When the reaction [NbO(OH)₃(H₂O)₂] + H₂O₂ ⇌ [NbO(O₂)(OH)(H₂O)₃] + H₂O in aqueous solution (ligand, in any protonation state: peroxide) is calculated with DLPNO-CCSD(T)/CBS//B3LYP-D4 plus ωB97M-V/SMD solvation with no outer waters (remark: not checked against measurements, and ωB97M-V/SMD's mean absolute error on binding constants is 8.1 log units), the log10 of the equilibrium constant at 25 °C is 5.6.
We ran HSE06+rVV10 on r2SCAN+rVV10 geometries on one Cr atom on a free-standing trigonal-prismatic (1H) WSe₂ monolayer with two adjacent Se top-bottom pairs missing (where it lands, in a periodic sheet of 77 atoms) and found that its highest filled level relative to the vacuum (on the atom's side) is -5.37 eV and its lowest empty level relative to the vacuum (on the atom's side) is -4.26 eV.
When Mg on Si's site in 4H-SiC (P63mc) (4H polytype, charge 0, spin 1, on the quasi-cubic site of Si, about Cs symmetry, nucleus: Mg with 4 C at 2.06 to 2.15 Å, part of the defect, 2.15 Å from the atom with the most spin) is calculated with DD-PBE0 on HSE06 geometries, the quadrupole coupling eQVzz/h of ²⁵Mg is -13.4 MHz and the net spin on the atom (in its Voronoi cell) is 0.095 electrons.
When B-substituted wurtzite Ga₀.₇₅Sc₀.₂₅N (12.5% cation-site substitution) (stress-free, one quasi-random Ga30Sc12B6N48 cell, uniform polarization reversal through the layered hexagonal structure) is calculated with DFT (LDA), the spontaneous polarization (half the charge switched along c) is 124.4 μC/cm².
We ran ωB97X-D3(BJ) on the transition state of the gas-phase protolysis Pt(MeCp)(CH3)3 + CH3CH(CH3)OH → Pt(CH3CH(CH3)O)(MeCp)(CH3)2 + CH4 (singlet path) and found that its Pt-C distance (breaking bond) is 2.33 Å, its Pt-C Mayer bond order (breaking bond) is 0.44, its H-O distance (breaking bond) is 1.32 Å, its H-O Mayer bond order (breaking bond) is 0.34, its Pt-O distance (forming bond) is 2.16 Å and its Pt-O Mayer bond order (forming bond) is 0.35.
We ran rev-vdW-DF2 with HSE06 band edges on a Moᵢ center in Y₃Al₅O₁₂ garnet (with the pure elements as reservoirs) (remark: a lower state may be missing; an unsure finite-size correction; not checked against measurements) and found that its formation energy with Fermi level in mid gap is 6.00 eV and its most stable charge with Fermi level in mid gap is 3 e.
When the reaction LaH2* + F* + SiH4(g) → LaH3* + SiH3F(g) at a top La atom (originally bonded to 9 F) on LaF3(0001) (1.33 nm² cell) is calculated with ωB97M-V//r2SCAN+rVV10 (remark: not checked against measurements), the reaction energy of the ligand's uptake is 1.24 eV.
We ran r2SCAN+rVV10 on the reaction Zn (adatom) + Ga (top layer) → Zn (top layer) + Ga (adatom) (an adatom's exchange into the top layer) on clean (110)-oriented GaP surface (1.25 nm² cell) (remark: not checked against measurements) and found that its activation barrier is 1.34 eV and its reverse barrier (from an intermediate) is 1.42 eV.
We ran r2SCAN with a full core hole on an O atom (neighbours Zn at 2.10 Å (which has 4 O), In at 2.11 Å (4 O), In at 2.28 Å (5 O), In at 2.42 Å (5 O); 2.45 Å from the defect) at an O vacancy (charge 0; the missing O was bonded to 3 In; nearest metals In at 1.7 Å, In at 1.8 Å, In at 2.1 Å, Zn at 3.1 Å and In at 3.2 Å) in amorphous InGaZnO4 (1 eV broadening, energy scale calibrated to ZnO's measured peak) (remark: such values missed their lab check; a learned potential made the glass) and found that its onset of the O K-edge absorption (where the cross-section reaches 0.25 Mb) is 530.65 eV, its centroid of the O K-edge absorption (over 528 to 548 eV) is 537.88 eV, its peak energy of the O K-edge absorption (1st of 2 peaks) is 532.2 eV and its peak energy of the O K-edge absorption (2nd of 2 peaks) is 537.3 eV.
When a C atom (bonded to 3 H and Al) of intact adsorbed AlMe3 on hydroxylated monoclinic HfO₂(1̄11) surface (2.3 terminal OH/nm², 2.3 bridging OH/nm²) (coverage 0.76 per nm²) is calculated with HSE06 ΔSCF on r2SCAN+rVV10 geometries (remark: its lab check passed, but had no case like this), the core-level C 1s binding energy (from the vacuum level of the adsorbate-free surface, calibrated to one measured line) is 287.75 eV.
When a Si dangling bond back-bonded to three Si atoms near the HfSiO₄/Si(001) interface (0.6 Å into the Si from interface 1, the upper (001) face of Si against HfSiO4, total charge 0, reaction: Si• + H2 → Si-H + H) is calculated with LC-ωPBE (remark: one path at one site in one model; the released atom ends up bonded, not free; the products have a lower arrangement; the same calculation in HSE06 missed its lab check), the reverse barrier is 0.15 eV and the reaction energy (final less initial state) is 0.88 eV.
When the aqueous conversion of [Zn(NO3)(OH)(H2O)3] (square pyramidal, singlet, ligand bound by 1 O) to [Zn(NO3)(OH)(H2O)4] (octahedral, singlet, ligand bound by 1 O) (balanced by liquid water; ligand, in any protonation state: nitrate) is calculated with ωB97M-V/SMD//B3LYP-D4 with 12 explicit outer waters and a learned potential's vibrations (remark: not checked against measurements; unsure by about 10 kJ/mol), the standard Gibbs energy change at 25 °C is 15.0 kJ/mol.
We ran RPBE on F at the Mo(110)/β-Si₃N₄(0001) coincidence interface (one solute atom per 1.05 nm², matched at 15:2 surface cells, rotated by 19.5°, Si3N4 strained by 3.6% and 1.5%) (remark: the same calculation in r2SCAN missed its lab check; an idealized interface, with no sites tried inside the Si3N4; a lower, rearranged form isn't counted; the fracture surfaces are metastable; includes a transfer of charge that parted faces wouldn't have) and found that its Rice-Wang change in the work of separation per solute atom (negative if embrittling) (solute on the Si3N4 fracture surface) is -2.23 eV.
When vanadium (V, which isn't a vacancy) on Zr's site in Pb2ZrTiO6 (R3m) (with the pure elements as reservoirs) is calculated with DFT-HSE06 (remark: a hybrid suits this metal reservoir poorly; not checked against measurements), the formation energy with Fermi level at valence band top (charge -3) is 11.14 eV.
We ran DFT (LDA) on polar orthorhombic (Pca21) ZrO₂ with Mg on 3.12% of the cation sites and compensating vacancies on 1.56% of the O sites (clamped to the polar phase's (111) plane at 0% biaxial strain, in its own lowest orientation, one quasi-random Zr31MgO63 cell) (remark: not checked against measurements) and found that its energy relative to the polar Pca21 film is 0.0 meV per formula unit.
When the Br-loss channel forming PtBr⁻ in DEA to gaseous PtBr₂ is calculated with B2GP-PLYP-D3(BJ)//ωB97X-D3(BJ) (remark: not checked against measurements), the thermochemical threshold energy at 0 K is 0.69 eV.